When Cd$_{3}$Sb$_{2}$I$_{6}$ [P-3m1] is calculated with r2SCAN+rVV10, the cell volume per atom is 35.8 Å³/atom. When Ca7Al4Ge6 [Cmmm] is calculated with r2SCAN meta-GGA, the ρ$_{calc}$ is 3.32 g/cm3, the signed distance to the hull of all other phases (positive above) is 48 meV atom⁻¹, the energy of cohesion is 3.66 eV/atom and the N(E$_{F}$) is 0.25 per eV per atom. When the (131) surface of HfZr3Pd2 [Fmm2] is calculated with r2SCAN meta-GGA, the r2SCAN-calculated hydrogen adsorption energy ΔE_H is -1.22 eV. We ran r2SCAN meta-GGA on the He interstitial in Ni$_{16}$Dy$_{6}$Si$_{7}$ [Fm-3m] (remark: 4f moments left out) and found that its He–host binding energy for a single guest atom is -1.31 eV, its partial atomic volume of a single added He atom is 4.3 Å3 and its ΔM$_{tot}$ of the cell on adding one He atom is 0.00 Bohr magnetons.